Computed values

formula & symmetry & case & theory & remark & result \\
\hline
m-hafnium oxide & - & defect pair of nitrogen at the oxygen position and an oxygen vacancy defect, 4-fold Hf-coordinated O site (mean distance 2.20 Å) and 4-fold Hf-coordinated O site (mean distance 2.20 Å), total magnetic moment 1 μB for q = 0 and 0 μB for q = -1, metastable configuration for q = 0 & HISS & - & total mass-weighted distortion ΔQ (0/-1) 2.83 amu^½ Å; maximum atomic displacement between charge states 0 and -1 0.10 angstrom \\
beta-Si3N4 & P63/m & P on Si's site next to a vacancy of N, on the N site with 3 Si neighbours at a mean 1.74 Å, net spin 0 μB at charge +2 and 1 μB at charge +1 & DD-r2SCAN & one charge is never the lowest (negative U) & total mass-weighted distortion ΔQ (+2/+1) 5.76 amu^½ Å; maximum atomic displacement between charge states +2 and +1 0.93 angstrom \\
gallium nitride & - & defect pair of iron at the gallium position and interstitial nitrogen, total magnetization (μB): 4 for q = +2, 3 for q = +1 & r²SCAN & the spin is unsure; may be a broken-symmetry spin state; one charge would lose its carrier to a band & total mass-weighted distortion ΔQ (+2/+1) 2.11 amu^½ Å; maximum atomic displacement between charge states +2 and +1 0.18 angstrom \\